Calculations on the recoil ejection of SiCl3 from the surface of Si(111) surface capped with one H per outermost atom and then modified by adding HCl at an areal density of 2.6 nm⁻² (SiCl₃ group with 1 Si–Si back-bond and its Si at 0.82 Å below the outermost atom, launched as a whole with 4.052 eV along the outward normal, 1.15 nm² surface cell, T = 0 K, single trajectory) with r²SCAN molecular dynamics yield a Δz of SiCl₃ at 22.79 fs of 0.53 Å, a Δz of SiCl₃ at 46.99 fs of 1.02 Å, a Δz of SiCl₃ at 77.79 fs of 1.52 Å and a Δz of SiCl₃ at 123.99 fs of 2.01 Å.